Calculated properties

## amorphous SiO2 with 4.1 OH groups per square nanometer, reaction O-H* + (O)2WF4* → (O)3WF3* + HF (later ligand exchange; following O-H* + WF6 → O-WF5* + HF and then O-H* + O-WF5* → (O)2WF4* + HF; the grafted W is bonded to two O of the surface), A = 1.45 nm² per surface cell
ωB97M-V//r²SCAN+rVV10 results
remark: not checked against measurements; includes a rearrangement after desorption; may be largely strain; one patch of a glass that a learned potential made
desorption energy of the gaseous product: -0.85 eV